Simulation summary

- MgZnSe2 (P3m1), +1.6% biaxial strain in the (0001) plane, other dimensions held: DFT (PBEsol) mean distance to the closest neighbouring atom 2.497 angstrom, d_min(Mg–first shell) 2.554 angstrom, largest Mg–ligand distance in the first coordination shell 2.605 angstrom